Calculated properties

With r2SCAN, we obtain for Ba<sub>2</sub>Pd [I4<sub>1</sub>/amd, tetragonal] a resistivity times mean free path along worst axis of 50.3 ×10⁻¹⁶ Ω m².
With r²SCAN+rVV10, we obtain for Ba<sub>3</sub>Sb<sub>4</sub>Sn<sub>2</sub> [C2/m, monoclinic] a resistivity times mean free path along worst axis of 210 ×10⁻¹⁶ Ω m².
With r2SCAN, we obtain for Ga<sub>4</sub>IrLa<sub>2</sub>Rh<sub>3</sub> [P-4m2, tetragonal] a resistivity times mean free path along worst axis of 24.6 ×10⁻¹⁶ Ω m².
With r2SCAN, we obtain for MgAg6Al2 [C2/c] a resistivity times mean free path along worst axis of 13.4 ×10⁻¹⁶ Ω m².
Calculations on CaInPd<sub>4</sub>Zn<sub>2</sub> [R-3m, rhombohedral] with r2SCAN yield a resistivity times mean free path along worst axis of 12.5 ×10⁻¹⁶ Ω m².
With r2SCAN, we obtain for Ge<sub>2</sub>Ni<sub>3</sub>Y<sub>2</sub> [C2/m, monoclinic] a resistivity times mean free path along worst axis of 36.3 ×10⁻¹⁶ Ω m².
With r2SCAN, we obtain for Ac<sub>5</sub>O<sub>12</sub>Sn<sub>2</sub> [C2/m, monoclinic] a resistivity times mean free path along worst axis of 115 ×10⁻¹⁶ Ω m² and a spin polarisation of current of -100 %.
Calculations on Ir<sub>3</sub>Nb<sub>4</sub>Ru [Pmmm, orthorhombic] with r2SCAN yield a resistivity times mean free path along worst axis of 7.32 ×10⁻¹⁶ Ω m².
With r2SCAN, we obtain for C<sub>3</sub>Cr<sub>4</sub>Mn<sub>2</sub>Zn<sub>3</sub> [C2/c, monoclinic] a resistivity times mean free path along worst axis of 80.1 ×10⁻¹⁶ Ω m² and a spin polarisation of current of -20 %.
With r2SCAN, we obtain for Au<sub>3</sub>Ba<sub>8</sub>Pt<sub>2</sub> [C2/m, monoclinic] a resistivity times mean free path along worst axis of 52.0 ×10⁻¹⁶ Ω m².
Calculations on Al<sub>4</sub>CoSc [Pmma, orthorhombic] with r2SCAN yield a resistivity times mean free path along worst axis of 34.2 ×10⁻¹⁶ Ω m².
Calculations on YbZn<sub>11</sub> [I4<sub>1</sub>/amd, tetragonal] with r2SCAN yield a resistivity times mean free path along worst axis of 28.3 ×10⁻¹⁶ Ω m².